DFT results

Crystal & System & Functional & Remark & Result \\
\hline
SiHN(C(CH$_3$)(NCH(CH$_3$)$_2$))(CH(CH$_3$)$_2$)* → SiN(C(CH$_3$)(NCH(CH$_3$)$_2$))(CH(CH$_3$)$_2$)* + H* on the Ni/Si-terminated NiSi(111) surface & - & harmonic transition-state theory on r²SCAN+rVV10//rev-vdW-DF2 & the same calculation in rev-vdW-DF2 missed its lab check on barriers; the surface itself rearranges & 200 °C forward rate constant, log10(k/s⁻¹) 13.0; 300 °C forward rate constant, log10(k/s⁻¹) 13.0; 400 °C forward rate constant, log10(k/s⁻¹) 13.0; base-10 logarithm of the per-site reverse rate constant in s⁻¹ at 300 °C and unit coverages 5.1 \\
the reaction CNC(CH3)NC* + O* → CNC(CH2)NC* + OH* on Rh(111) & - & harmonic transition-state theory on r²SCAN+rVV10//rev-vdW-DF2 & the same calculation in rev-vdW-DF2 missed its lab check on barriers; the slab's lower magnetic state isn't used & log10 k$_{fwd}$ (s⁻¹ per site, unit coverages) at 200 °C -2.9; log10 k$_{fwd}$ (s⁻¹ per site, unit coverages) at 300 °C -0.2; log10 k$_{fwd}$ (s⁻¹ per site, unit coverages) at 400 °C 1.6; base-10 logarithm of the per-site reverse rate constant in s⁻¹ at 300 °C and unit coverages 8.6 \\
the reaction AlH(CH3)2F* + RuF4* → Ru(CH3)F4* + AlH(CH3)F* on Al-terminated RuAl(100) & - & harmonic transition-state theory on rev-vdW-DF2 & this method missed its lab check on barriers; the barrier may be too low, as DFT didn't follow the whole path & log10 k$_{fwd}$ (s⁻¹ per site, unit coverages) at 200 °C -2.8; log10 k$_{fwd}$ (s⁻¹ per site, unit coverages) at 300 °C -0.1; log10 k$_{fwd}$ (s⁻¹ per site, unit coverages) at 400 °C 1.8; base-10 logarithm of the per-site reverse rate constant in s⁻¹ at 300 °C and unit coverages 2.0 \\
H-transfer step from adsorbed NHN to the Mo(111) surface, NHN* → N$_2$* + H* & - & harmonic transition-state theory on optB88-vdW//rev-vdW-DF2 & the same calculation in rev-vdW-DF2 missed its lab check on barriers & 200 °C forward rate constant, log10(k/s⁻¹) 5.8; 300 °C forward rate constant, log10(k/s⁻¹) 7.1; 400 °C forward rate constant, log10(k/s⁻¹) 8.1; base-10 logarithm of the per-site reverse rate constant in s⁻¹ at 300 °C and unit coverages 1.0 \\
bond scission of adsorbed IrI₃ that gives IrI₂* and I* on iridium (111) & - & harmonic transition-state theory on RPBE//rev-vdW-DF2 & - & 200 °C forward rate constant, log10(k/s⁻¹) 9.1; 300 °C forward rate constant, log10(k/s⁻¹) 9.6; 400 °C forward rate constant, log10(k/s⁻¹) 10.0; base-10 logarithm of the per-site reverse rate constant in s⁻¹ at 300 °C and unit coverages 9.6 \\
formation of Al(CH$_3$O)* and CH$_3$CH(CH$_2$)CH$_3$* from Al(CH$_3$CH(CH$_2$)CH$_3$)(CH$_3$O)* on the Al$_3$Ta(110) surface terminated by aluminum & - & harmonic transition-state theory on optB88-vdW//rev-vdW-DF2 & the same calculation in rev-vdW-DF2 missed its lab check on barriers; no saddle, and the path may rise further & 200 °C forward rate constant, log10(k/s⁻¹) 1.8; 300 °C forward rate constant, log10(k/s⁻¹) 3.8; 400 °C forward rate constant, log10(k/s⁻¹) 5.3; base-10 logarithm of the per-site reverse rate constant in s⁻¹ at 300 °C and unit coverages 11.5 \\
*CH$_2$CHNH$_2$ → *CHCHNH$_2$ + *H on NiSi$_2$(111) (Si-terminated) & - & harmonic transition-state theory on rev-vdW-DF2 & this method missed its lab check on barriers & 200 °C forward rate constant, log10(k/s⁻¹) 3.1; 300 °C forward rate constant, log10(k/s⁻¹) 5.2; 400 °C forward rate constant, log10(k/s⁻¹) 6.7; base-10 logarithm of the per-site reverse rate constant in s⁻¹ at 300 °C and unit coverages 3.2; log10 of the reactive sticking probability at 300 °C -4.7 \\
*SiH$_3$F → *SiH$_2$F + *H on Mo$_5$Si$_3$(110) (Si-terminated) & - & harmonic transition-state theory on optB88-vdW//rev-vdW-DF2 & the same calculation in rev-vdW-DF2 missed its lab check on barriers; the barrier may be too low, as DFT didn't follow the whole path; it probably has a faster way to split & 200 °C forward rate constant, log10(k/s⁻¹) 12.8; 300 °C forward rate constant, log10(k/s⁻¹) 12.8; 400 °C forward rate constant, log10(k/s⁻¹) 12.8; base-10 logarithm of the per-site reverse rate constant in s⁻¹ at 300 °C and unit coverages 6.4; log10 of the reactive sticking probability at 300 °C 0.0 \\
surface reaction cyclo[C(CHC)CHCCHCHCH](ads) → cyclo[C(CHC)CCCHCHCH](ads) + H(ads) on Ru(10$\bar{1}$1) & - & harmonic transition-state theory on RPBE//rev-vdW-DF2 & - & 200 °C forward rate constant, log10(k/s⁻¹) 7.3; 300 °C forward rate constant, log10(k/s⁻¹) 8.4; 400 °C forward rate constant, log10(k/s⁻¹) 9.1; base-10 logarithm of the per-site reverse rate constant in s⁻¹ at 300 °C and unit coverages 5.9 \\
adsorbed-state conversion of Ti(NH$_3$)Br$_2$ into Ti(HBr)(NH$_2$)Br on (100)-oriented TiN with nitrogen/titanium surface termination & - & harmonic transition-state theory on optB88-vdW//rev-vdW-DF2 & the same calculation in rev-vdW-DF2 missed its lab check on barriers & 200 °C forward rate constant, log10(k/s⁻¹) -3.2; 300 °C forward rate constant, log10(k/s⁻¹) -0.3; 400 °C forward rate constant, log10(k/s⁻¹) 1.7; log10(k$_{rev}$/s⁻¹) at 300 °C 10.5 \\
H-transfer step from adsorbed CH$_3$CH(CH$_3$)NCH to the Ni(111) surface, CH$_3$CH(CH$_3$)NCH* → CH$_3$CH(CH$_3$)NC* + H* & - & harmonic transition-state theory on optB88-vdW//rev-vdW-DF2 & the same calculation in rev-vdW-DF2 missed its lab check on barriers & 200 °C forward rate constant, log10(k/s⁻¹) 6.6; 300 °C forward rate constant, log10(k/s⁻¹) 7.8; 400 °C forward rate constant, log10(k/s⁻¹) 8.7; base-10 logarithm of the per-site reverse rate constant in s⁻¹ at 300 °C and unit coverages 4.2 \\
the reaction Ta(CH3O)3N* → Ta(CH3O)3* + N* on N-terminated ε-TaN(10-11) & - & harmonic transition-state theory on RPBE//rev-vdW-DF2 & the saddle is mainly another motion than the bond's breaking & 200 °C forward rate constant, log10(k/s⁻¹) -7.5; 300 °C forward rate constant, log10(k/s⁻¹) -4.0; 400 °C forward rate constant, log10(k/s⁻¹) -1.5; base-10 logarithm of the per-site reverse rate constant in s⁻¹ at 300 °C and unit coverages 2.7 \\
the reaction Al(CH2CHCH2)(CH3)2* → Al(CH3)2* + CH2CHCH2* on Al/Ni-terminated NiAl(110) & - & harmonic transition-state theory on r²SCAN+rVV10//rev-vdW-DF2 & the same calculation in rev-vdW-DF2 missed its lab check on barriers; the saddle has no imaginary mode on a rigid slab & 200 °C forward rate constant, log10(k/s⁻¹) 8.2; 300 °C forward rate constant, log10(k/s⁻¹) 9.1; 400 °C forward rate constant, log10(k/s⁻¹) 9.7; base-10 logarithm of the per-site reverse rate constant in s⁻¹ at 300 °C and unit coverages 6.7; log10 of the reactive sticking probability at 300 °C 0.0 \\
reaction cyclo[CH(SiH$_2$)CHCHCHCH]* → cyclo[CH(SiH)CHCHCHCH]* + H* on Si-terminated TaSi$_2$(10$\bar{1}$2) & - & harmonic transition-state theory on RPBE//rev-vdW-DF2 & - & 200 °C forward rate constant, log10(k/s⁻¹) 5.1; 300 °C forward rate constant, log10(k/s⁻¹) 6.6; 400 °C forward rate constant, log10(k/s⁻¹) 7.6; base-10 logarithm of the per-site reverse rate constant in s⁻¹ at 300 °C and unit coverages 5.5 \\
the reaction Al(C2H5)3Cl* + TiCl3* → Al(C2H5)2Cl* + Ti(C2H5)Cl3* on Al-terminated Al3Ti(110) & - & harmonic transition-state theory on optB88-vdW//rev-vdW-DF2 & the same calculation in rev-vdW-DF2 missed its lab check on barriers & log10 k$_{fwd}$ (s⁻¹ per site, unit coverages) at 200 °C 8.0; log10 k$_{fwd}$ (s⁻¹ per site, unit coverages) at 300 °C 8.6; log10 k$_{fwd}$ (s⁻¹ per site, unit coverages) at 400 °C 9.1; base-10 logarithm of the per-site reverse rate constant in s⁻¹ at 300 °C and unit coverages 5.2 \\
the reaction Me-amd* → CH3NC(CH2)NCH3* + H* on Si-terminated IrSi(011) (axes b < a < c) & Me-amd: N,N'-dimethylacetamidinate & harmonic transition-state theory on rev-vdW-DF2 & this method missed its lab check on barriers & 200 °C forward rate constant, log10(k/s⁻¹) 1.8; 300 °C forward rate constant, log10(k/s⁻¹) 3.7; 400 °C forward rate constant, log10(k/s⁻¹) 5.1; base-10 logarithm of the per-site reverse rate constant in s⁻¹ at 300 °C and unit coverages 8.8 \\